First-principles data

r2SCAN run on CuHgPS₄ (No. 82) finished: volumetric mass density = 4.56 g/cm3, decomposition energy ΔE_d (compound minus competing phases) = -6 meV per atom, E_coh per atom = 3.11 eV/atom
r2SCAN run on PdCuSn (No. 129) finished: volumetric mass density = 9.57 g/cm3, decomposition energy ΔE_d (compound minus competing phases) = 119 meV per atom, E_coh per atom = 3.97 eV/atom, total DOS at the Fermi energy = 0.41 per eV per atom
HSE06+D3 run on sodium selenide (No. 194) finished: calculated minimum direct energy gap = 2.71 eV, volumetric mass density = 2.83 g/cm3, decomposition energy ΔE_d (compound minus competing phases) = 182 meV per atom [observed: Na2Se (Fm-3m): density 2.62 g/cm³ (298 K)]
r2SCAN+rVV10 run on Th3Ge2Se2 (Fdd2) finished: V/N = 25.3 A^3/atom
PBE disordered spins, mean field run on Mn₃FeSb₄ (No. 164), transition: Curie finished: T_C^MFA (disordered spins) = 446 K
HSEsol run on RbAgHgTe₂ (No. 10) finished: net magnetic moment μ = 0.00 μ_B/atom
r2SCAN+U run on BeCoO₂ (No. 122) finished: V/N = 9.0 A^3/atom
r2SCAN run on LiCaBi (P63/mmc) finished: net magnetic moment μ = 0.00 μ_B/atom